DFT results

r²SCAN predicts that Ni4ZnAl5 [No. 123] has a nearest-neighbour Ni–Al distance of 2.44 Å and a nearest-neighbour Zn–Al distance of 2.70 Å.
r²SCAN gives La2TmInO6 [No. 14] a nearest-neighbour In–O distance of 2.17 Å, a nearest-neighbour Tm–O distance of 2.19 Å and a nearest-neighbour La–O distance of 2.37 Å.
r²SCAN predicts that Mg2Pt2Zn3 [C2/m] has a nearest-neighbour Pt–Zn distance of 2.53 Å and a nearest-neighbour Mg–Pt distance of 2.73 Å.
r²SCAN gives Na2LiBN2 [No. 12] a nearest-neighbour B–N distance of 1.34 Å, a nearest-neighbour Li–N distance of 2.16 Å and a nearest-neighbour Na–N distance of 2.39 Å.